DFT results

At the LAK level, LuAuAl (space group P-62m) (r2SCAN structure) shows a G/A (ballistic) across (0001) of 0.544 ×10¹⁵ S/m², a G/A (ballistic) across (10-10) of 0.372 ×10¹⁵ S/m², a G/A (ballistic) across (11-20) of 0.380 ×10¹⁵ S/m² and a G/A (ballistic) across (10-11) of 0.551 ×10¹⁵ S/m².

At the TASK level, PdCd (space group P4/mmm) (remark: not checked against measurements) shows a G/A (ballistic) across (001) of 0.810 ×10¹⁵ S/m², a G/A (ballistic) across (100) of 0.622 ×10¹⁵ S/m², a G/A (ballistic) across (110) of 0.531 ×10¹⁵ S/m², a G/A (ballistic) across (101) of 0.646 ×10¹⁵ S/m², a G/A (ballistic) across (111) of 0.624 ×10¹⁵ S/m² and an orientation-averaged ballistic conductance per unit area of 0.645 ×10¹⁵ S/m².